Task: estimate the r2SCAN result for SrNi2Si [P63/mmc].
Answer: permittivity at 633 nm (ε1) -0.47 and permittivity at 633 nm (ε2) 10

Task: estimate the r2SCAN result for ScCu2In [P63/mmc].
Answer: permittivity at 633 nm (ε1) 4.3 and permittivity at 633 nm (ε2) 15

Task: estimate the r2SCAN result for AuAsO3 [C2/m].
Answer: permittivity at 633 nm (ε1) 5.5 and permittivity at 633 nm (ε2) 0.26

Q: What does r2SCAN give for CaAuGaAl [Amm2]?
A: The permittivity at 633 nm (ε1) is -0.95 and the permittivity at 633 nm (ε2) is 25.

Q: What does r2SCAN give for HfTaGa [Ima2]?
A: The permittivity at 633 nm (ε1) is 3.9 and the permittivity at 633 nm (ε2) is 19.

Task: estimate the r2SCAN result for Nb4NiGe [P4/mcc].
Answer: permittivity at 633 nm (ε1) 0.18 and permittivity at 633 nm (ε2) 30

Task: estimate the r2SCAN+U+rVV10 result for TiF [R-3m].
Answer: permittivity at 633 nm (ε1) 11 and permittivity at 633 nm (ε2) 13

Q: What does r2SCAN+rVV10 give for BaAlBi2 [P4/nmm]?
A: The permittivity at 633 nm (ε1) is 7.4 and the permittivity at 633 nm (ε2) is 8.5.

Q: What does r2SCAN give for Pa2Os3Si [R-3m]?
A: The permittivity at 633 nm (ε1) is 1.4 and the permittivity at 633 nm (ε2) is 36.

Q: What does r2SCAN give for LiLaZn2Ge2 [P-3m1]?
A: The permittivity at 633 nm (ε1) is 7.7 and the permittivity at 633 nm (ε2) is 20.

Q: What does r2SCAN give for LaPtCuSn2 [I-4m2]?
A: The permittivity at 633 nm (ε1) is 1.6 and the permittivity at 633 nm (ε2) is 15.

Task: estimate the r2SCAN result for Rh2Pt6Zn [P42/mnm].
Answer: permittivity at 633 nm (ε1) -20 and permittivity at 633 nm (ε2) 26

Task: estimate the r2SCAN result for Zr3Au2Al [Fd-3m].
Answer: permittivity at 633 nm (ε1) -5.2 and permittivity at 633 nm (ε2) 21

Task: estimate the r2SCAN result for CaCoRhB2 [I-4m2].
Answer: permittivity at 633 nm (ε1) 0.51 and permittivity at 633 nm (ε2) 13

Q: What does r2SCAN give for MgFe2Rh3 [P4/mmm]?
A: The permittivity at 633 nm (ε1) is 6.9 and the permittivity at 633 nm (ε2) is 34.

Task: estimate the r2SCAN result for Pd5TlSb [P4/mmm].
Answer: permittivity at 633 nm (ε1) -14 and permittivity at 633 nm (ε2) 23

Q: What does r2SCAN give for Zr2NiAl [P21/m]?
A: The permittivity at 633 nm (ε1) is 3.5 and the permittivity at 633 nm (ε2) is 21.

Q: What does r2SCAN give for La3RuAu2 [Cmmm]?
A: The permittivity at 633 nm (ε1) is -2.3 and the permittivity at 633 nm (ε2) is 22.

Q: What does r2SCAN give for Pr2Al3Ge4 [Cmce]?
A: The permittivity at 633 nm (ε1) is 1.1 and the permittivity at 633 nm (ε2) is 35.

Task: estimate the r2SCAN result for Ni5SnS [P4/mmm].
Answer: permittivity at 633 nm (ε1) -5.7 and permittivity at 633 nm (ε2) 19

Q: What does r2SCAN give for Hf2PdAl [P4/nmm]?
A: The permittivity at 633 nm (ε1) is -2.4 and the permittivity at 633 nm (ε2) is 19.

Task: estimate the r2SCAN result for Ni2Sb3 [R-3c].
Answer: permittivity at 633 nm (ε1) -5.2 and permittivity at 633 nm (ε2) 26

Task: estimate the r2SCAN result for Ag3Au2In [C2/c].
Answer: permittivity at 633 nm (ε1) -12 and permittivity at 633 nm (ε2) 9.1

Task: estimate the r2SCAN result for Sc6Ru5Ag [Immm].
Answer: permittivity at 633 nm (ε1) 0.79 and permittivity at 633 nm (ε2) 14

Q: What does r2SCAN give for MgCoSi [Pnma]?
A: The permittivity at 633 nm (ε1) is 0.95 and the permittivity at 633 nm (ε2) is 16.

Q: What does r2SCAN give for Co5Al4Si [P4/mmm]?
A: The permittivity at 633 nm (ε1) is 2.9 and the permittivity at 633 nm (ε2) is 14.

Q: What does r2SCAN+U give for Sr2FeTiO6 [Fm-3m]?
A: The permittivity at 633 nm (ε1) is 2.3 and the permittivity at 633 nm (ε2) is 0.99.

Q: What does r2SCAN give for Sc3SnN [Cmmm]?
A: The permittivity at 633 nm (ε1) is 6.1 and the permittivity at 633 nm (ε2) is 15.

Q: What does r2SCAN give for Cu2Al [I4/mmm]?
A: The permittivity at 633 nm (ε1) is -8.6 and the permittivity at 633 nm (ε2) is 10.

Q: What does r2SCAN give for CoBe2 [Cmcm]?
A: The permittivity at 633 nm (ε1) is 3.5 and the permittivity at 633 nm (ε2) is 20.

Task: estimate the r2SCAN result for MgInAl2 [P4mm].
Answer: permittivity at 633 nm (ε1) -50 and permittivity at 633 nm (ε2) 23

Task: estimate the r2SCAN result for CaRu2Ge2 [Fddd].
Answer: permittivity at 633 nm (ε1) 6.5 and permittivity at 633 nm (ε2) 13